First-principles data

crystal & system & functional & Zn(central)–O(leaving) bond length [Å] & magnitude of the imaginary wavenumber [cm-1] & zinc–oxygen separation along the forming bond [Å] & ∠(incoming group···central atom–leaving group) [degrees] \\
\hline
transition state in the aqueous cleavage of the Zn-O bond of Zn(OH)(H2O)2-OSn(OH)3 (a cluster model of an oxide of In, Ga, Zn or Sn, such as IGZO or ITO) by OH⁻ & 3 further explicit waters, etchant at 1 mol/L, hydrolysis; at this point: Zn-O forms and Zn-O breaks & B3LYP-D4/C-PCM & 2.632 & 85 & 2.181 & 63 \\